DFT results

[PBE0-D3(BJ)//ωB97X-D3(BJ)] gaseous Ta(OEt)3, name: triethoxotantalum (remark: not checked against measurements; the ion is at best metastable): adiabatic electron affinity = -0.36 eV, anion vertical detachment energy = 0.43 eV
[ωB97M-V//ωB97X-D3(BJ)] gaseous Hf(OMe)3(NHMe2), name: (dimethylamine)trimethoxohafnium (remark: not checked against measurements; the ion is at best metastable): adiabatic electron affinity = -0.06 eV
[ωB97M-V//ωB97X-D3(BJ)] gaseous H5O3Si3 (SMILES O1[SiH]O[SiH2]O[SiH2]1) (remark: not checked against measurements): adiabatic electron affinity = 1.84 eV
[r2SCAN-D4//ωB97X-D3(BJ)] gaseous IrCl, name: iridium monochloride (remark: not checked against measurements; includes a large, rough spin-orbit shift; a ground state's spin is unsure): adiabatic electron affinity = 1.94 eV, anion vertical detachment energy = 2.22 eV
[r2SCAN-D4//ωB97X-D3(BJ)] gaseous Zn(NHtBu)2, name: bis(tert-butylamido)zinc (remark: not checked against measurements; the ion is at best metastable): adiabatic electron affinity = -0.03 eV, anion vertical detachment energy = 0.96 eV
[PBE0-D3(BJ)//ωB97X-D3(BJ)] gaseous AlCl2(dmae), name: dichloro(2-dimethylaminoethoxo)aluminium (remark: not checked against measurements; the ion is at best metastable; a dipole-bound anion wouldn't show in this basis): adiabatic electron affinity = -0.31 eV
[ωB97M-V//ωB97X-D3(BJ)] gaseous SiH3N (remark: not checked against measurements): adiabatic electron affinity = 1.61 eV
[B2GP-PLYP-D3(BJ)//ωB97X-D3(BJ)] gaseous W(N2), name: (dinitrogen)tungsten (remark: not checked against measurements; a ground state's spin is unsure): adiabatic electron affinity = 0.81 eV, anion vertical detachment energy = 0.93 eV
[r2SCAN-D4//ωB97X-D3(BJ)] gaseous GeH3(OMe), name: methoxygermane (remark: not checked against measurements; the ion is at best metastable): adiabatic electron affinity = -0.47 eV, anion vertical detachment energy = 1.21 eV
[CCSD(T)//ωB97X-D3(BJ)] gaseous SiEt2, name: diethylsilicon: adiabatic electron affinity = 0.56 eV
[r2SCAN-D4//ωB97X-D3(BJ)] gaseous InMe, name: methylindium (remark: not checked against measurements; more diffuse functions might bind the anion more): adiabatic electron affinity = 0.30 eV, anion vertical detachment energy = 0.28 eV
[PBE0-D3(BJ)//ωB97X-D3(BJ)] gaseous Ta(NEt2)3, name: tris(diethylamido)tantalum (remark: not checked against measurements; more diffuse functions might bind the anion more; the ion is at best metastable): adiabatic electron affinity = -0.03 eV, anion vertical detachment energy = 0.13 eV
[r2SCAN-D4//ωB97X-D3(BJ)] gaseous SOBr, name: bromooxosulfur (remark: not checked against measurements; a ground state's spin is unsure): adiabatic electron affinity = 1.96 eV, anion vertical detachment energy = 3.71 eV
[PBE0-D3(BJ)//ωB97X-D3(BJ)] gaseous H2S2, name: disulfane (remark: this method's mean absolute error is over its lab check's limit): adiabatic electron affinity = 0.73 eV
[ωB97M-V//ωB97X-D3(BJ)] gaseous ZrF3(OMe2), name: (dimethyl ether)trifluorozirconium (remark: not checked against measurements): adiabatic electron affinity = 0.46 eV
[r2SCAN-D4//ωB97X-D3(BJ)] gaseous IrCp(C2H4)2, name: (cyclopentadienyl)bis(ethylene)iridium (remark: not checked against measurements; the ion is at best metastable): adiabatic electron affinity = -0.35 eV, anion vertical detachment energy = 0.48 eV